alpha-aluminum(III) oxide by DFT (r2SCAN) => density 3.99 g/cm^3, cohesive energy Ec 6.45 eV/atom; vs measured: density = 3.97 g/cm³ (α, theoretical density), cohesive energy = 731 kcal/mol (corundum)
K5Hf3Ti4Te14 (P-3m1), (0001) surface by DFT (r2SCAN) => E_surf 0.04 J m⁻²
CoCrF7 (I-4) by the RPA on the spins' coupling (on r2SCAN+U's orbitals) => FM stabilisation energy in the random-phase approximation (RPA) -60 meV per magnetic atom
Mn3Ta2Si (P6_3/mmc) by DFT (r2SCAN) => average volume per atom 13.5 A^3/atom
TaBa2O5 (Immm) by DFT (r2SCAN) => E_form -2.81 eV/atom
VYSi (Pnma), double counting: fixed, bands: pbesol, kelvin: 600 by PBEsol+DMFT at 600 K with a fixed double counting => relative DMFT spectral weight of the magnetic ions at the poorer gap edge (taken as 0 for no gap or a gap set by a wide band) 0.00 %
Al2Cu2O5 (P-1) by DFT (r2SCAN) => average volume per atom 9.8 A^3/atom
indium orthovanadate (InVO4) (I4_1/a) by DFT (r2SCAN) => G 44 GPa, tensile modulus 120 GPa
BaSn2O5 (P212121) by DFT (r2SCAN) => total magnetic moment per atom 0.00 Bohr magnetons per atom
B2 CuPd by DFT (r2SCAN) => G 50 GPa, tensile modulus 137 GPa
WAlLa2N5 (C2/m) by DFT (r2SCAN) => density 6.29 g/cm^3, E_hull (compound itself excluded from the hull) 130 meV per atom, cohesive energy Ec 6.15 eV/atom
Pd2Nb4Ca (P1) by DFT (r2SCAN) => density 8.05 g/cm^3, E_hull (compound itself excluded from the hull) 46 meV per atom, cohesive energy Ec 5.41 eV/atom, total density of states (TDOS) at EF 0.93 per eV per atom
Nb2TiMg (P2_1/m) by DFT (r2SCAN) (remark: the magnetic order is undecided) => total magnetic moment per atom 0.05 Bohr magnetons per atom
W2ZrO7 (P2_1/c) by r2SCAN+rVV10 => average volume per atom 11.7 A^3/atom
Bi4B18SeS17 (P-3m1) by hybrid DFT (HSE06) => calculated electronic band gap 0.56 eV
Ti4CO2 (R-3m) by r2SCAN+rVV10 => average volume per atom 10.9 A^3/atom
Sc2SiSe5 (C2/m) by r2SCAN+rVV10 => density 4.36 g/cm^3, E_hull (compound itself excluded from the hull) 28 meV per atom, cohesive energy Ec 4.74 eV/atom
Ti3ScN5 (P-1) by DFT (r2SCAN) => average volume per atom 11.4 A^3/atom
Cu3Pd4Ni2 (I4/mmm) by DFT (r2SCAN) (remark: the magnetic order is undecided) => largest local moment 0.89 μ_B, magnetization 0.20 T, unsigned degree of spin polarisation at EF 50 %, ferromagnetic stabilization energy relative to the lowest competing magnetic order 0.0 meV per magnetic atom
CuMg17(CN2)18 (C2/m) by DFT (r2SCAN) => average volume per atom 10.8 A^3/atom
YMn2Ga2 (I4/mmm) by DFT (r2SCAN) => density 6.10 g/cm^3, E_hull (compound itself excluded from the hull) -22 meV per atom, cohesive energy Ec 3.74 eV/atom, total density of states (TDOS) at EF 0.46 per eV per atom
Al2Ta2Zr2HfSi (Cmcm), (210) face by DFT (r2SCAN) => work function 4.13 eV
Li24Zr6O29 (P1), start: r²SCAN by G₀W₀@r2SCAN => minimum direct band gap Eg (G0W0 on r2SCAN) 5.75 eV, energy of the minimum direct gap above Eg in r²SCAN-based G₀W₀ 0.29 eV
ZnMnO2 (Pca21) by r2SCAN+U => largest local moment 4.02 μ_B, magnetization 0.00 T, ferromagnetic stabilization energy relative to the lowest competing magnetic order -74.1 meV per magnetic atom